PBEsol gives hexagonal CuTi$_5$Sb$_3$ (space group P6$_3$/mcm) a density of states within about 0.4 eV of the Fermi level of 0.738 states/eV per atom.

BEEF-vdW gives substitutional Sb on the P site in trigonal U$_2$PN$_2$ (space group P$\bar{3}$m1) (1 in 6) a density of states within about 0.4 eV of the Fermi level of 1.477 states/eV per atom, a spin polarisation near the Fermi level of 74.78 %, a net spin moment of the cell of 17.86 μB and a largest spin moment on one atom of 1.520 μB.

PBEsol gives substitutional Cr on the Fe site in tetragonal Rh$_2$FeS$_4$ (space group I4$_1$/amd) (1 in 4) (remark: doubtful) a density of states within about 0.4 eV of the Fermi level of 0.516 states/eV per atom, a spin polarisation near the Fermi level of 20.36 %, a net spin moment of the cell of 0.251 μB and a largest spin moment on one atom of 2.192 μB.

OFR2 predicts that substitutional Al on the Ge site in tetragonal CuAgSrGe$_2$ (space group I$\bar{4}$m2) (10% Al) has a density of states within about 0.4 eV of the Fermi level of 0.348 states/eV per atom.

PBEsol gives cubic CuPtScMg (space group F$\bar{4}$3m) a density of states within about 0.4 eV of the Fermi level of 0.565 states/eV per atom.

HSE06 gives neutral interstitial H in cubic CuMoZr$_2$ (space group Fm$\bar{3}$m) (32-atom cell) a density of states within about 0.4 eV of the Fermi level of 0.573 states/eV per atom.

r2SCAN+SOC predicts that cubic Al$_4$TiHf (space group F$\bar{4}$3m) has a density of states within about 0.4 eV of the Fermi level of 0.372 states/eV per atom.

r2SCAN+SOC predicts that a neutral Ge-on-Al antisite in La3RhAl3Ge2 (space group P31m) (27-atom cell) has a density of states within about 0.4 eV of the Fermi level of 0.411 states/eV per atom.

HSE06 gives monoclinic Al$_7$Ga$_5$ (space group C2/m) a density of states within about 0.4 eV of the Fermi level of 0.351 states/eV per atom.

r2SCAN predicts that substitutional Ru on the Al site in B2 rhodium aluminide (12.5% Ru) has a density of states within about 0.4 eV of the Fermi level of 0.470 states/eV per atom, a spin polarisation near the Fermi level of -24.52 % and a largest spin moment on one atom of 2.280 μB.

PBEsol+SOC gives substitutional Sc on the Pu site in trigonal plutonium trihydride (space group P$\bar{3}$m1) (1 in 12) a density of states within about 0.4 eV of the Fermi level of 0.949 states/eV per atom, a net spin moment of the cell of 4.576 μB, a largest spin moment on one atom of 4.383 μB and a largest orbital moment on one atom, in size of 2.569 μB.

r2SCAN+SOC gives As substituting for Si (site 3 of 5) in W3Mo2Si10 (space group I4/mmm) (10% As) a density of states within about 0.4 eV of the Fermi level of 0.174 states/eV per atom.